Simulation summary

[PBEsol] monoclinic Ga2O3, chromium-on-gallium substitution, uncharged, at the octahedral gallium position, 3 unpaired e⁻: Cr–O interatomic distance (3 closest O neighbours) = 1.96 angstrom, radial force constant kr between Cr and each of its 3 nearest O neighbours = 6.6 eV/Å², interatomic distance r(Cr–O) to the 4th closest O atom = 1.99 angstrom, bond-stretching force constant k between Cr and its 4th closest O atom = 5.1 eV/Å², Cr–O distance (5th to 6th nearest O atoms) = 2.03 angstrom, bond-stretching force constant k between Cr and its 5th through 6th closest O atoms = 3.5 eV/Å²